Calculated properties

When a C atom (bonded to H and 2 C; C-C 1.38 to 1.45 Å) of intact adsorbed Pt(MeCp)Me3 on a-InGaZnO4 (6.9 OH/nm²) (adsorbate coverage of 0.86 per nm²) is calculated with HSE06 ΔSCF on r2SCAN+rVV10 geometries (remark: not checked against measurements; one small patch, and a learned potential made the glass; the surface is metastable, as it has a lower form; partly dissociated, with a bond stretched by over 18%; a bond of the surface opens), the core-level C 1s binding-energy shift (relative to C bonded to H, 2 C and Pt in gaseous Pt(MeCp)Me3, 1.43, 1.43 and 2.33 Å from its heavy neighbours) is -1.35 eV.
When a bilayer of ZrSSe (Se-Zr-S from the bottom) on ZrSSe (S-Zr-Se from the bottom) midway between AbC AbC and AbC BcA stacking (sites lettered from the bottom, anions in capitals) is calculated with optB86b-vdW (remark: not checked against measurements; sensitive to the choice of valence shells), the stacking energy relative to AbC AbC is 33.17 meV per unit cell and the vertical distance between the nearest atomic planes of adjacent layers is 3.168 Å.